Computed values

When an O atom (bonded to 1 In, 2 Ga and 1 Zn; 3.97 Å from the defect) at interstitial H (charge -1; as a hydroxyl; nearest metals Zn at 2.4 Å, Ga at 2.4 Å, In at 2.7 Å, Zn at 2.8 Å and Zn at 2.8 Å) in amorphous InGaZnO_x (In/Ga/Zn molar ratio 1/3/2) is calculated with LAK on r2SCAN geometries (remark: such values missed their lab check; a learned potential made the glass; metals trap two of the electrons, and in HSE06 such forms are almost never as stable as charge +1), the C_Q(¹⁷O) is -1.93 MHz.
When the reaction HF(g) → HF(surface, split or whole) on (0001) surface of α-quartz SiO2 with 9.7 F per nm², then 4.2 HF per nm² adsorbed (1.44 nm^2 surface supercell) is calculated with r2SCAN+rVV10 (remark: not checked against measurements; a rebuilt layer, which a real surface needn't reach), the mean reaction energy between zero coverage and this coverage is -0.60 eV and the mean differential reaction energy over the coverage step from 2.8 per nm² to this coverage is -0.60 eV.
We ran LDA on r2SCAN+rVV10 geometries on P_N substitutional defect at the 180° DW on (21-30) in wz-GaN (IDB* structure, kink-kink separation 2.5 cells, kink-mediated wall motion using the existing kinks, defect charge state q = 0, areal density 1/(87 Å²) on the wall) (remark: not checked against measurements) and found that its domain-wall binding energy of the defect (positive = bound) is 0.029 eV and its absolute difference in defect energy between the two domains is 0.000 eV.
We ran r2SCAN with half a core hole on an O atom (neighbours Ga at 1.85 Å (which has 4 O), Ga at 1.86 Å (4 O), Ga at 1.93 Å (3 O); 3.13 Å from the defect) at an O vacancy (charge 0; the missing O was bonded to 3 Ga; nearest metals Ga at 1.4 Å, Ga at 1.6 Å, Ga at 2.3 Å, Ga at 3.4 Å and Zn at 3.4 Å) in a-Ga-Zn-O (cation ratio Ga:Zn = 2:1) (broadening = 1 eV, energy calibrated to expt. ZnO peak) (remark: not checked against measurements; a learned potential made the glass) and found that its O K-edge absorption intensity at the top of peak 1 of 3 (as a cross section) is 1.02 Mb, its O K-edge XAS peak cross-section (peak 2 of 3) is 1.40 Mb and its O K-edge XANES intensity at the top of peak 3 of 3 (as a cross section) is 0.48 Mb.
When the band of the symmetric Mo-N stretch of NH2 bonded to two Mo (one mode per cell) at the reacting site before the step NH2* → NH* + H* (earlier: NH2 is adsorbed alone) on adsorbate-free Mo(110) (supercell cross-section 1.1 nm²) is calculated with rev-vdW-DF2 (remark: such values missed their lab check in r2SCAN+rVV10), the ω_harm is 504 1/cm.
When an O dangling bond (backed by one Ge) with Cl in place of the O near the interface of GeO2 on Ge(001) (d_int = 5.0 Å (in a-GeO2, from interface #2)) is calculated with r²SCAN (remark: one site in one model; shallow levels aren't counted), the charge state of lowest formation energy over the whole Ge band gap is 0.00 e.
We ran harmonic transition-state theory on r2SCAN+rVV10//rev-vdW-DF2 on *RuCl2(CO)3 → *RuCl(CO)3 + *Cl on the Al/Ru-terminated RuAl(110) facet (remark: the same calculation in rev-vdW-DF2 missed its lab check on barriers; the barrier may be too low, as DFT didn't follow the whole path; it probably has a faster way to split; the slab's lower magnetic state isn't used) and found that its lg(k_fwd/s⁻¹) at 200 °C is 11.4, its lg(k_fwd/s⁻¹) at 300 °C is 11.5, its lg(k_fwd/s⁻¹) at 400 °C is 11.5, its log10(k_rev/s⁻¹) at 300 °C, per site at unit coverages is 4.6 and its reactive sticking coefficient at 300 °C (log10) is 0.0.
When the gas-phase protolysis VCl4 + (CH3)3CNH2 → V((CH3)3CNH)Cl3 + HCl is calculated with transition-state theory with Eckart tunneling on PBE0-D3(BJ)//ωB97X-D3(BJ) (remark: the same calculation in ωB97M-V missed its lab check on rates), the log10 of the high-pressure-limit rate constant (cm³ molecule⁻¹ s⁻¹) at 100 °C is -18.4, the log10 of the high-pressure-limit rate constant (cm³ molecule⁻¹ s⁻¹) at 200 °C is -17.7, the log10 of the high-pressure-limit rate constant (cm³ molecule⁻¹ s⁻¹) at 300 °C is -17.2 and the log10 of the high-pressure-limit rate constant (cm³ molecule⁻¹ s⁻¹) at 400 °C is -16.8.